{"compound": "zinc-blende silicon carbide", "method": "PBEsol", "energy relative to the P63mc structure [meV/atom]": 1.19}
{"compound": "ScAgNiGa", "space_group": "F-43m", "method": "TM", "remark": "doubtful: it includes the strain energy of another functional's geometry", "energy relative to the P63mc structure [meV/atom]": 27.37}
{"compound": "hexagonal zinc sulfide", "system": "started as wurtzite", "method": "PBEsol+D3(BJ)", "energy relative to the P63mc structure [meV/atom]": 2.13}